DFT results

With HSE06@PBE, we obtain for trigonal indium gallium aluminum nitride InGa3Al2N6 (P3m1) (ε_biax = -0.75% in the (0001) plane) a calculated smallest direct gap of 2.166 eV. With DFT (PBE), we obtain for trigonal Cd3S2Se (P3m1) (+1.5% (0001) biaxial strain, out-of-plane dimension fixed) a hole mass (harmonic mean over directions) of 0.307 m_e and a mean in-plane stress, positive in tension of 1.638 GPa.